{"compound": "(100) surface of Nb", "method": "r2SCAN+rVV10", "d-band center position of Nb in the first atomic layer, with EF as zero [eV]": 0.66}